r2SCAN meta-GGA predicts that the (100) face of Ni₂GeO₄ (Fd-3m) (remark: with the H2O and NH3 split) has an adsorption energy difference (H₂O minus NH₃) at a metal or metalloid cation site of -0.26 eV.
r2SCAN meta-GGA predicts that the (100) face of MoNiSr₂O₆ (I4/m) (on: cation) (remark: with the H2O and NH3 split) has an adsorption energy difference (H₂O minus NH₃) at a metal or metalloid cation site of -0.90 eV.